Computed values

Formula; Space group; System; Functional; Remark; Result
wurtzite gallium mononitride; -; Ge_{Ga}–Mn_{Ga} complex, spin state with total moment 3 μB for defect charge +2 and 4 μB for defect charge +1; r²SCAN; "the pair isn't bound at some charges; such barriers missed their lab check, and real ones can be far lower"; "Marcus-theory energy barrier to electron capture, initial charge +2 0.82 eV; classical hole-capture energy barrier from the crossing of the configuration-coordinate curves, initial charge +1 0.02 eV; Marcus hole-capture barrier, q = +1 0.02 eV"
diamond-cubic Ge; Fd-3m; Si on Ge's site next to a vacancy of Ge, net spin 2 μB at charge -2 and 1 μB at charge -3; DD-r2SCAN; "the spin is unsure; the pair isn't bound at some charges; other motions may carry the capture; depends on the cell's size; such barriers missed their lab check, and real ones can be far lower"; Marcus hole-capture barrier, q = -3 1.04 eV
4H-carborundum; -; C_{Si}–Cl_{C} complex, C at the h site, Si at the k site, total moment 1 μB for q = +2 and 0 μB for q = +1, metastable geometry for q = +2; r²SCAN; "other motions may carry the capture; such barriers missed their lab check, and real ones can be far lower"; Marcus-theory energy barrier to electron capture, initial charge +2 0.12 eV
low quartz (silicon(IV) oxide); -; Vac_{Si}–H_{i} complex, spin state with total moment 0 μB for defect charge -1 and 1 μB for defect charge -2; HISS; "a lower electronic state was found; one charge is never the lowest (negative U); other motions may carry the capture; one vibration describes it poorly; from an extrapolated curve; such barriers missed their lab check, and real ones can be far lower"; Marcus hole-capture barrier, q = -2 0.02 eV
A-type lanthanum sesquioxide; -; C_{O}, total magnetic moment 1 μB for q = +3 and 2 μB for q = +2, metastable configuration at q = +3; DD-r2SCAN; "one charge is never the lowest (negative U); the host also self-traps holes; such barriers missed their lab check, and real ones can be far lower"; Marcus hole-capture barrier, q = +2 0.24 eV
bixbyite In2O3; Ia-3; Mo on In's site next to a vacancy of In, on the In site with 6 O neighbours at a mean 2.18 Å and the In site with 6 O neighbours at a mean 2.19 Å, net spin 1 μB at charge +1 and 0 μB at charge 0; HSE06; "one charge is never the lowest (negative U); the carrier changes its orbital on the way; the host also self-traps holes; such barriers missed their lab check, and real ones can be far lower"; Marcus hole-capture barrier, q = 0 0.00 eV
diamond cubic elemental silicon; -; Al_{Si}–Pt_{Si} complex, spin state with total moment 1 μB for defect charge 0 and 0 μB for defect charge -1; HISS; "the spin is unsure; such barriers missed their lab check, and real ones can be far lower"; "Marcus-theory energy barrier to electron capture, initial charge 0 0.28 eV; Marcus hole-capture barrier, q = -1 0.46 eV"
wurtzite aluminium nitride; -; Mg_{Al}–Vac_{Al} complex, total magnetic moment 2 μB for q = +2 and 1 μB for q = +1, metastable configuration at q = +1; DD-r2SCAN; "the same atoms are lower as another defect; one charge is never the lowest (negative U); such barriers missed their lab check, and real ones can be far lower"; Marcus hole-capture barrier, q = +1 0.09 eV